Calculated properties

AlB$_{3}$As$_{4}$ (11$\bar{2}$0) surface (space group R3m), 8.7 Å film | DFT-PBEsol | EA: 4.69 eV
scandium indium sulfide ScInS$_{3}$, neutral missing S atom (next to 1 In and 2 Sc) in a sheet, 20-atom cell | hybrid DFT (HSE06) (remark: doubtful) | EA: 4.14 eV